## Sc2ZnSn2 (space group P4/mbm)
DFT (r2SCAN) results
states at the Fermi level: 0.37 per eV per atom